First-principles data

Zn3V2O8 (Cmce), Al substituting for Zn (site 1 of 2), 1 in 6 by DFT (PBE) -> lattice parameter along the a axis 6.110 Å, unit-cell parameter b 11.56 Å, cell parameter along the c axis 8.341 Å, average bond length at the dopant site (6 nearest neighbors) 1.951 Å, relative change in volume per atom -2.289 %
LuAlGa2O6 (#8) by DFT (PBEsol) (remark: doubtful: it includes the strain energy of another functional's geometry) -> formation energy referenced to the Cm phases of LuGa3O6 and LuAl3O6 16.01 meV per atom
Ti2GeO6 (#5) by MACE-MPA-0 (machine-learned potential) -> G_VRH 17.02 GPa, E_VRH 39.47 GPa, highest Gamma-point phonon wavenumber of the calculated cell 882.3 cm-1, formation energy referenced to the P3121 phases of GeO2 and TiO2 -7.791 meV per atom, Voigt-Reuss-Hill Poisson ratio ν_VRH 0.160, longitudinal wave speed cL in a polycrystal 3.958 km s⁻¹
Cs3ZnBr5 (I4/mcm) by HSE06@PBE -> calculated maximum bandgap in the neighbourhood of the Fermi energy 5.020 eV, calculated E_gap (HOMO-LUMO) 5.020 eV